Computed values

With DFT (r2SCAN), we obtain for Ca3Ag4Sn4 (Immm, No. 71) a unscreened plasma energy of free electrons of 4.60 eV, a least unscreened plasma energy over polarisations of 2.10 eV, a lowest plasmon of 11.55 eV, a plasmonic quality −ε1/ε2 at 633 nm of 0.04, a sunlight absorbed by an opaque piece of 41 % and a daylight through a 10 nm film of 28 %.
Calculations on PbAs4Te7 (P-3m1, No. 164) with r²SCAN+rVV10 yield a nearest neighbours (As–Te) of 2.83 Å and a nearest neighbours (Pb–Te) of 3.19 Å.
Calculations on Fe(C4H4N8)(SCN)2·2H2O (P-1, No. 2) with r²SCAN+rVV10 yield a field gradient Vzz (Fe) of 5.76 ×10²¹ V/m², a field gradient's asymmetry (Fe) of 0.14, a field gradient Vzz (O) of -12.8 ×10²¹ V/m², a field gradient's asymmetry (O) of 0.62, a quadrupole coupling size (O) of 7.90 MHz and a highest NQR line (O) of 2.22 MHz.
With DFT (r2SCAN), we obtain for La3Zn4In2 (C2/m) a field gradient Vzz (In) of 8.65 ×10²¹ V/m², a field gradient's asymmetry (In) of 0.03, a quadrupole coupling size (In) of 161 MHz and a highest NQR line (In) of 26.9 MHz.
Calculations on KNpN2 (C2/m, No. 12) with DFT (r2SCAN) yield a sizes of spin moments (with spin-orbit coupling, Np) of 1.56 μB.
With r²SCAN+rVV10, we obtain for Fr5NaBr6 (C2/m, No. 12) an electrons per atom (filled shells, Br 4p) of 5.8 and a band centre from the valence band top (filled shells, Br 4p) of -0.41 eV.
Calculations on Sc2MnCuC (P4/mmm, No. 123) with DFT (r2SCAN) yield a plasma frequency of 2.74 eV, a rms Fermi velocity of 3.38 ×10⁵ m/s and a resistivity times mean free path of 25.0 ×10⁻¹⁶ Ω m².
Calculations on Au5Al2Sn2 (P-1) with DFT (r2SCAN) yield a formation energy of -0.18 eV per atom.
Calculations on BaMg4In2 (R-3m, No. 166) with DFT (r2SCAN) yield a width of hyperbolic range of 0.00 eV and a mean interband ε2 from 800 to 2500 nm of 26.
With DFT (r2SCAN), we obtain for Ti3Mn2Ga3 (P-62m, No. 189) a magnetic moment of 0.45 μB per atom.
With r²SCAN+U shifted to the HSE06 gap, we obtain for Sr2YCu2CoO7 (Fmmm, No. 69) a refractive index at long wavelengths of 2.19, an electronic permittivity of 4.81, a refractive index at 589 nm of 2.35, a birefringence at long wavelengths of 0.238, a birefringence at 589 nm of 0.362 and a Abbe number of 8.3.
With DFT (r2SCAN), we obtain for Y6Ir2Ga (Immm) an interband ε2 (3 eV) of 11 and an interband ε2 (5 eV) of 7.0.